Computed values

r2SCAN predicts that ZrTi2H3 (zirconium titanium hydride) (R-3m) has a total magnetic moment per atom of 0.17 Bohr magnetons per atom. optB86b-vdW predicts that (CO2)(Cl2O) (Amm2) has a total magnetic moment per atom of 0.00 Bohr magnetons per atom. r2SCAN predicts that LiGaF4 (lithium gallium fluoride) (Cmmm) has a total magnetic moment per atom of 0.00 Bohr magnetons per atom. optB86b-vdW gives indium monochloride (InCl) (Fm-3m) a total magnetic moment per atom of 0.00 Bohr magnetons per atom. r2SCAN predicts that Hf2NiP (hafnium nickel phosphide) (P21/m) has a total magnetic moment per atom of 0.00 Bohr magnetons per atom. r²SCAN+D4 predicts that Si2SbH (Pnma) has a total magnetic moment per atom of 0.00 Bohr magnetons per atom. PBEsol predicts that the Sr-Au compound Sr2Au9 (Pmmm) has a total magnetic moment per atom of 0.00 Bohr magnetons per atom. r²SCAN+rVV10 gives Na3BP2 (R-3c) a total magnetic moment per atom of 0.00 Bohr magnetons per atom. rev-vdW-DF2 gives α-caustic soda a total magnetic moment per atom of 0.00 Bohr magnetons per atom. r2SCAN predicts that Ca2TiO4 (calcium titanium oxide) (Pnma) has a total magnetic moment per atom of 0.00 Bohr magnetons per atom. r2SCAN gives YbIrH3 (ytterbium iridium hydride) (Pm-3m) a total magnetic moment per atom of 0.00 Bohr magnetons per atom. r2SCAN gives Ni2P3S (P21) a total magnetic moment per atom of 0.00 Bohr magnetons per atom.